Calculated properties

r²SCAN ΔSCF on r²SCAN+rVV10 geometries gives a surface O atom (bonded to 2 Hf; accepting an H bond from N; 0.6 Å below the adsorbate-free surface's top heavy atom) beside reacted Zr(NMe2)4 (turned into C8H26N4Zr (with H2 from the slab, on O)) on monoclinic HfO$_2$(001) hydroxylated to 7.6 bridged OH groups/nm² (coverage = 0.95/nm2) (remark: its lab check passed, but had no case like this; other products may be lower) an E$_B$(O 1s) (adsorbate-free surface E$_{vac}$ = 0, calibrated to one experimental line) of 534.52 eV, a ΔE$_B$(O 1s) relative to the substrate line of -0.78 eV, an initial-state component of the O 1s binding energy shift with respect to the substrate line of -0.69 eV and a core-hole screening contribution to the O 1s BE shift relative to the substrate signal of -0.09 eV.
r²SCAN ΔSCF on r²SCAN+rVV10 geometries gives a surface O atom (bonded to 2 Zr, and to Co of the adsorbate; level with the adsorbate-free surface's top heavy atom) beside reacted dicobalt hexacarbonyl tert-butylacetylene (rearranged) on bare monoclinic-phase ZrO$_2$ (-111) substrate (coverage = 0.75/nm2) (remark: its lab check passed, but had no case like this; other products may be lower) an E$_B$(O 1s) (adsorbate-free surface E$_{vac}$ = 0, calibrated to one experimental line) of 534.77 eV, a ΔE$_B$(O 1s) relative to the substrate line of -0.38 eV, an initial-state component of the O 1s binding energy shift with respect to the substrate line of -0.26 eV and a core-hole screening contribution to the O 1s BE shift relative to the substrate signal of -0.12 eV.
HSE06 ΔSCF on r²SCAN+rVV10 geometries gives an O atom (in C4H9O2Sb; bonded to C and Sb; accepting an H bond from O; one of 2 alike) of the adsorbed product of the step O-Sb(OEt)2* + H → O-Sb(OEt)(OCHMe)* + H2 (earlier: Sb(OEt)3 binds at O-H and loses OEt as EtOH) on α-cristobalite SiO$_2$(101) slab with single (Q3) silanols at a coverage of 4.9 nm⁻² (coverage = 0.61/nm2) (remark: its lab check passed, but had no case like this; the product may have lower forms; less sure, as electrons probably drifted into a level that the hole pulls down) an E$_B$(O 1s) (adsorbate-free surface E$_{vac}$ = 0, calibrated to one experimental line) of 537.15 eV and a ΔE$_B$(O 1s) relative to the substrate line of -0.80 eV.
r²SCAN ΔSCF on r²SCAN+rVV10 geometries gives a surface O atom (bonded to H and Zn; accepting an H bond from O; 0.6 Å above the adsorbate-free surface's top heavy atom) beside intact adsorbed Si2H6 on hydroxylated wz-ZnO(0001) (5.6 μ-OH nm⁻²) (coverage = 0.92/nm2) (remark: its lab check passed, but had no case like this; the slab has an unscreened polarization field; the slab's own field lowers the top's lines by roughly 0.2 eV against the substrate's; at best metastable, as a reacted form is lower; a bond of the surface opens) an E$_B$(O 1s) (adsorbate-free surface E$_{vac}$ = 0, calibrated to one experimental line) of 534.32 eV, a ΔE$_B$(O 1s) relative to the substrate line of 1.04 eV and an initial-state component of the O 1s binding energy shift with respect to the substrate line of -0.26 eV.